First-principles data

* amorphous oxide with a metal composition of In:Ga:Zn = 1:4:1, Ga atom (bonded to 4 O; 3.55 Å from the defect) at an O vacancy (charge 0; the missing O was bonded to 1 In, 2 Ga and 1 Zn; nearest metals Ga at 1.5 Å, Zn at 1.7 Å, Ga at 2.3 Å, In at 2.3 Å and Ga at 3.5 Å): r²SCAN (remark: such values missed their lab check; a learned potential made the glass) ⁷¹Ga quadrupolar coupling constant C_Q 13.3 MHz, electric field gradient asymmetry parameter 0.57